Simulation summary

With TASK, we obtain for HfSnSSe3 in P3m1 (at 2 GPa) a calculated band gap of 1.0 eV. With DFT (r2SCAN), we obtain for VTa in P4/nmm, #129 a calculated band gap of 0.0 eV. Experimentally, unstrained Au5Sn (R32) has a band gap of 0 eV (a metal, no gap). With DFT (r2SCAN), we obtain for zeta′-Au5Sn (-0.75% uniaxial strain along [0001]) a calculated band gap of 0.0 eV. With MS2, we obtain for LaAu5 in P4/mmm a calculated band gap of 0.0 eV.